DFT results

## monoclinic TaNbO5 [Pm], -1.5% uniaxial strain parallel to [100]
GGA-PBE results
remark: doubtful
mean electron effective mass: 0.53 m_e

## orthorhombic VHfSi2 [Pmmm]
GGA-PBEsol results
formation energy: -0.4 eV/atom

## rhombohedral CaMg [R-3m], R-3m ordered phase
PBE+D3(BJ) results
volume: 33 Å³/atom

## hexagonal TaNb3N4 [P-6m2], ε_biax = -0.75% in the (0001) plane
GGA-PBE results
theoretical band gap: 0.0 eV

## rhombohedral In3GaAlN5 [R3m]
PET-OMat-S (machine-learned potential) results
formation energy: -0.3 eV/atom

## GeSi2 [C2/m], +3.6% uniaxial strain along [100]
DFT-LDA results
remark: without LO-TO splitting
highest zone-center phonon frequency: 486 cm-1

## Hg4S3Se [P3m1]
B3LYP results
theoretical smallest direct gap: 0.435 eV

## tsumoite (bismuth monotelluride), ε_biax = +0.8% in the (0001) plane
PBE+D3(BJ) results
lattice constant a: 4.462 Å
lattice constant c: 23.61 Å
density: 8.237 g/cm³
mean distance to the nearest neighbour: 3.109 Å
shortest distance from Te to its first shell of neighbours: 3.081 Å
longest distance from Te to its first shell of neighbours: 3.258 Å
observed: unstrained BiTe (P-3m1): a = 6.47 Å (298 K); unstrained BiTe (tsumoite, P-3m1): density = 8.23 g/cm³ (calculated from X-ray cell)

## monoclinic Sr4RhSbO8 [C2/m], +1.5% uniaxial strain parallel to [010]
GGA-PBEsol results
lattice constant a: 13.05 Å
lattice constant b: 4.062 Å
lattice constant c: 7.884 Å
density: 5.864 g/cm³
mean distance to the nearest neighbour: 2.122 Å
shortest distance from Sb to its first shell of neighbours: 1.971 Å

## monoclinic Sn3GeO8 [C2/m], -1.6% uniaxial strain parallel to [010]
GGA-PBEsol results
volume: 11 Å³/atom

## trigonal MgZn2O3 [P3m1], [1-100] axis strained by -3%, remaining dimensions unchanged
rigid-ion Morse (force field) results
energy relative to the unstrained cell: 6.687 meV/atom
uniaxial stress, positive in tension: -6.128 GPa

## 2H-tungsten telluride
optB88-vdW results
shear modulus (Hill average): 36.62 GPa
Young's modulus (Hill average): 90.32 GPa
elastic constant C11: 143.9 GPa
elastic constant C12: 38.26 GPa
elastic constant C13: 23.99 GPa
observed: WTe2 (Pmn21): Young's modulus = 149.1 GPa (monolayer)

## rhombohedral Ge2SSe [R-3m]
r2SCAN+rVV10 results
shear modulus (Hill average): 52.10 GPa
Young's modulus (Hill average): 124.5 GPa
elastic constant C11: 133.0 GPa
elastic constant C12: 27.38 GPa
elastic constant C13: 43.87 GPa
elastic constant C33: 114.9 GPa

## orthorhombic Ti5NiBSi2 [Amm2]
rSCAN results
volume: 14 Å³/atom

## rhombohedral Sc2InGaO6 [R3], ε_biax = -1.5% in the (10-10) plane
GGA-PBE results
remark: doubtful
hole mass (harmonic mean over directions): 1.981 m_e

## tetragonal Sn2O [I4_1/amd], keeping the Sn2N lattice
GGA-PBEsol results
density of states within about 0.2 eV of the Fermi level: 0.263 states/eV per atom

## YPdInO4 [I4mm]
GGA-PBE results
volume: 13 Å³/atom

## orthorhombic perovskite sodium magnesium trifluoride, +4.5% uniaxial strain parallel to [100]
GGA-PBEsol results
energy relative to the unstrained cell: 7.167 meV/atom
uniaxial stress, positive in tension: 4.894 GPa

## cubic Mo6PtAl [Pm-3], +1.5% uniaxial strain parallel to [110]
GGA-PBE results
density of states within about 0.2 eV of the Fermi level: 0.547 states/eV per atom

## trigonal HfZr2Se6 [P-3m1]
MACE-MPA-0 (machine-learned potential) results
remark: doubtful: it relaxed to a cell whose proportions differ from the given one's by over 8%
volume: 24 Å³/atom

## orthorhombic yttrium orthoniobate [Cmmm], at a pressure of 6 GPa
r²SCAN results
hole mass (harmonic mean over directions): 2.155 m_e

## rhombohedral GeSb2Se4 [R3m]
rev-vdW-DF2 results
remark: doubtful: the gap is so narrow that the bands may be inverted
mean electron effective mass: 0.18 m_e

## cubic perovskite calcium titanium oxide, at a pressure of 2.5 GPa
LAK results
theoretical band gap: 2.5 eV
observed: CaTiO3 (orthorhombic, Pnma) at ambient pressure: band gap = 3.6 eV

## monoclinic YSc2B3N6 [C2]
GGA-PBEsol results
mean distance from the B site to its 6 nearest neighbours: 2.320 Å

## trigonal CaMg2Bi2 [P-3m1], [1-100] axis strained by +1%, remaining dimensions unchanged
GGA-PBEsol results
lowest optical phonon at the zone centre (negative if imaginary): 56.85 cm⁻¹

## trigonal In3Ga2AlP6 [P3m1]
PET-OMat-S (machine-learned potential) results
formation energy: -0.3 eV/atom

## monoclinic SnGe4Pb [P2_1]
r²SCAN results
volume: 28 Å³/atom

## trigonal CdHgZn2S4 [P3m1], P3m1 ordering, 30% unlike pairs
GGA-PBEsol results
formation energy: -0.6 eV/atom

## orthorhombic FeMn2Pt [Pmmm]
PET-OMat-S (machine-learned potential) results
remark: not the ground state
bulk modulus: 169 GPa

## orthorhombic HfTaTi6Si8 [Pmm2]
GGA-PBEsol results
theoretical band gap: 0.0 eV

## triclinic NaBH8O7 [P-1], ε_biax = -1% in the (001) plane
PBE+D3(BJ) results
mean electron effective mass: 2.55 m_e

## trigonal SnGe3 [P-3m1], ε_biax = -1.6% in the (0001) plane
GGA-PBEsol results
volume: 25 Å³/atom